## Mg4Zn3O7 (C2/m), (100) surface, 9.5 Å film
r2SCAN meta-GGA results
average nearest-neighbour interatomic distance: 2.029 Å
film thickness (nucleus to nucleus): 8.898 Å
shortest interatomic distance d_min: 1.941 Å

## CoSi₂, (110) thin film, about 9 Å thick, with Mo for the outermost Si
DFT (PBEsol) results
average nearest-neighbour interatomic distance: 2.301 Å
z_max − z_min of the atomic positions: 8.064 Å
separation between a replacement atom and the closest atom in the rest of the thin film: 2.403 Å